Computed values

formula, space group, system, experiment, method, ionization energy [eV]
CsSc2TaO6 (cesium scandium tantalum oxide), #148, (0001) surface, -, r²SCAN, 4.4
wurtzite ClLi (10-10), -, -, -, r²SCAN, 7.8
Ca2F2O2 (111), #12, -, -, r²SCAN+rVV10, 4.8
6H-GaP (11-20), -, -, GaP (F-43m): ionisation energy 5.86 eV, r²SCAN, 5.6
CuInHfSe3 (copper indium hafnium selenide), #63, (010) surface, -, r²SCAN+rVV10, 4.3
InGaS2, Pmn21, (010) surface, -, r²SCAN+rVV10, 6.5
S8SrTiTl5V (101), #4, -, -, r²SCAN+rVV10, 5.3
Co4Ge3Sb6Te3 (10-11), #148, spin-paired calculation, -, r²SCAN, 4.7
MgNiMnF6 (magnesium nickel manganese fluoride), #14, (031) surface, -, r²SCAN+U, 6.5
stibioclaudetite (SbAsO3), P21/c, (010) surface, -, r²SCAN+rVV10, 6.1
O13STi5 (100), #2, -, -, r²SCAN, 9.6
MgPo, P63/mmc, (11-28) surface, -, r²SCAN+rVV10, 5.0
3R-CuInO2 (01-12), -, -, -, r²SCAN+U, 5.3
Au3CuSi2Te8Zn2 (100), #3, -, -, r²SCAN, 5.5
PbZnO2 (lead zinc oxide), #61, (010) surface, -, r²SCAN, 4.0
CaNiCo2O6, Pnma, (001) surface, -, r²SCAN+rVV10, 5.1
Mg3Ga3N5 (magnesium gallium nitride), #14, (100) surface, -, r²SCAN, 3.8
CaLaN3Nb2O3 (010), #6, -, -, r²SCAN, 4.0
FeO8SbSn2 (010), #71, -, -, r²SCAN+U, 7.5
ilmenite-type LiNbO3, R-3, (0001) surface, -, r²SCAN, 7.0
ThCu2P2, P-3m1, (0001) surface, -, r²SCAN, 4.5
O6P2STi (100), #43, -, -, r²SCAN+rVV10, 8.2
NiAs-type MgTe (11-24), #194, -, -, r²SCAN+rVV10, 5.3
GaN (gallium nitride), #226, (100) surface, GaN (P63mc): ionisation energy 7.5 eV (p-type; sum of electron affinity and band gap), r²SCAN, 5.8
K2O9Si4 (001), #12, -, -, r²SCAN, 5.2
O5SiV2 (001), #2, -, -, r²SCAN, 4.8
LiAlSi5 (lithium aluminum silicide), #36, (110) surface, -, r²SCAN, 3.9
MgBe5N4, R3m, (11-20) surface, -, r²SCAN, 4.9
RbBaSb (rubidium barium antimonide), #194, (0001) surface, -, r²SCAN, 2.6
AsCs2LiO3 (100), #11, -, -, r²SCAN, 3.1
O6TeTi2 (001), #14, -, -, r²SCAN+rVV10, 5.3
HfSnO3 (hafnium tin oxide), #148, (0001) surface, -, r²SCAN, 5.3